First-principles data

crystal & symmetry & system & functional & remark & highest optical phonon frequency at Γ [cm⁻¹] \\
\hline
tetragonal ordered In$_{0.5}$Ga$_{0.5}$P$_{0.5}$As$_{0.5}$ & P$\bar{4}$m2, No. 115 & +1.5% biaxial strain in the (001) plane & GFN1-xTB (tight binding) & without LO-TO splitting & 343 \\
ordered W$_{0.5}$Mo$_{0.5}$S$_{2}$ & - & two-dimensional (2D) nanosheet, +1% biaxial strain in its plane & Stillinger-Weber (force field) & without LO-TO splitting & 498 \\
rhombohedral ScSb$_{3}$Se$_{2}$Te$_{4}$ & R3m, No. 160 & - & MACE-MPA-0+D3(BJ) (machine-learned potential) & without LO-TO splitting & 228 \\
orthorhombic ordered PbHf$_{0.5}$Ti$_{0.5}$O$_{3}$ & Amm2, No. 38 & - & r²SCAN & without LO-TO splitting & 802 \\